r²SCAN predicts that NASICON-type silver titanium phosphate has a mean Bader basin volume (Ag) of 21.4 Å³, a mean Bader basin volume (Ti) of 6.7 Å³, a mean Bader basin volume (P) of 2.8 Å³ and a mean Bader basin volume (O) of 15.4 Å³. r²SCAN gives Sr3Pt3Al2 (Pnma) a mean Bader basin volume (Sr) of 20.0 Å³, a mean Bader basin volume (Pt) of 38.0 Å³ and a mean Bader basin volume (Al) of 10.3 Å³. r²SCAN+rVV10 predicts that monoclinic La4IrTe2Se (P2/m, monoclinic) has a mean Bader basin volume (La) of 23.5 Å³, a mean Bader basin volume (Ir) of 35.8 Å³, a mean Bader basin volume (Te) of 42.3 Å³ and a mean Bader basin volume (Se) of 33.3 Å³. r²SCAN gives La2Pd5Ga5 (Pmmm) a mean Bader basin volume (La) of 21.5 Å³, a mean Bader basin volume (Pd) of 19.0 Å³ and a mean Bader basin volume (Ga) of 16.5 Å³.